First-principles data

* CuFeN (P4/nmm), at 12 GPa: PBEsol average volume per atom 8.9 Å³ per atom